DFT results

* GaN, Ag substituting for Ga (Ag_Ga), charge 0, spin 1, about Cs symmetry, nucleus: Ga with 4 N at 1.92 to 1.95 Å, 3.85 Å from the atom with the most spin, mean of 2 alike: PBEsol on HSE06 geometries e²qQ/h for ⁶⁹Ga -7.96 MHz, net spin within the atom's Voronoi cell 0.007 electrons
* beta-Ga2O3 (space group C2/m), Li on Ga's site, charge 0, spin 1, on the Ga site with 4 O at a mean 1.84 Å, about C1 symmetry, nucleus: Ga with 4 O at 1.82 to 1.89 Å, 3.54 Å from the atom with the most spin: HSE06 e²qQ/h for ⁶⁹Ga -24.3 MHz, η 0.86, net spin within the atom's Voronoi cell -0.006 electrons, Ns↑ − Ns↓ in the atom's PAW sphere -0.005 electrons, spin-up minus spin-down p occupation in the atom's PAW sphere -0.010 electrons, integrated d spin density inside the atomic PAW sphere 0.005 electrons